{"compound": "Sr2ScTaO6", "space_group": "P4/mmm, No. 123", "method": "SevenNet-0 (machine-learned potential)", "single-crystal elastic constant C44 [GPa]": 62.82, "Poisson's ratio (Hill)": 0.267, "polycrystalline longitudinal sound velocity [km s⁻¹]": 6.550, "polycrystalline shear wave velocity [km s⁻¹]": 3.692, "Debye temperature ΘD from the average sound velocity [K]": 511.5}
{"compound": "YSc2P3", "space_group": "I4/mmm, No. 139", "method": "PET-OMAD-S (machine-learned potential)", "single-crystal elastic constant C44 [GPa]": 40.78, "Poisson's ratio (Hill)": 0.252, "polycrystalline longitudinal sound velocity [km s⁻¹]": 6.779, "polycrystalline shear wave velocity [km s⁻¹]": 3.903, "Debye temperature ΘD from the average sound velocity [K]": 479.4}